Simulation summary

crystal & system & theory & normal stress (at 0% strain) [GPa] & normal stress (at 3% strain) [GPa] & normal stress (at 6% strain) [GPa] & normal stress (at 9% strain) [GPa] & normal stress (at 12% strain) [GPa] & normal stress (at 15% strain) [GPa] \\
\hline
fcc Cu Σ5(310)[001] symmetric tilt grain boundary with substitutional Au & 40-site bicrystal, 3.6 Å wide at its narrowest, GBs every 12 Å, one Au atom per 0.20 nm² of GB, strained along the GB normal at 0 K with lateral lattice constants fixed, ε = 0 at the pristine bicrystal length, positive = tensile & RPBE & -0.8 & 3.2 & 6.5 & 9.0 & 11.2 & 12.2 \\